- hydroxylated (0001) surface of wurtzite ZnO with 5.6 bridging OH groups per nm², surface Zn atom (bonded to 3 O, and to O of the adsorbate; 1.2 Å below the adsorbate-free surface's top heavy atom) beside the adsorbed product of the step O-H* + AlMe2(OiPr) → O-AlMe(OiPr)* + CH4, surface coverage 0.92 nm⁻²: PBEsol ΔSCF on r2SCAN+rVV10 geometries (remark: its lab check passed, but had no case like this; the slab has an unscreened polarization field; the slab's own field lowers the top's lines by roughly 0.2 eV against the substrate's; the product may have lower forms) ΔBE(Zn 2p3/2) vs. the substrate peak 0.37 eV